Within r2SCAN+rVV10, CdPbSe₂ (R3m) is found to have a cell length a of 4.207 angstrom and a unit cell dimension c of 23.32 angstrom.
BBaRh (P4/nmm) was studied in r2SCAN meta-GGA, where its V/N equals 25.1 Å³/atom.
Within r2SCAN meta-GGA, a neutral vacant silicon site (Va_Si) in PtSiTi (P6₃mc) (supercell of 36 atoms) is found to have a density of states within about 0.4 eV of the Fermi energy of 0.426 states/eV per atom.
A neutral vacant niobium site (Va_Nb) (next to 4 Al, 6 Nb and 4 W) in AlNb₅W₄ (P4/mmm) (relative to the pure elements, supercell of 40 atoms) was studied in r2SCAN meta-GGA, where its defect formation enthalpy ΔHf equals 2.89 eV.
Within MACE-MPA-0 (machine-learned potential), ordered Ti₃In₀.₅Ga₀.₅O (Amm2) is found to have a V/N of 14.2 Å³/atom.
a CaCu₂La₂O₆(101) slab (I4/mmm) (11.1 Å thick layer) was studied in r2SCAN+D3(BJ), where its surface energy per unit area equals 1.33 J m-2.
Ag₂CaZn₂ (I4/mmm) was studied in r2SCAN+D4+SOC, where its density of states within about 0.4 eV of the Fermi energy equals 0.408 states/eV per atom.
Within r2SCAN meta-GGA, a palladium substitutional on iridium (Pd_Ir) (site 1 of 2) in Co₃Ir₃TaW (Amm2) (substituted fraction x = 1/12) is found to have a spin polarization near the Fermi level of -17.67 % and a maximum spin magnetic moment on a single atom of 1.374 μ_B.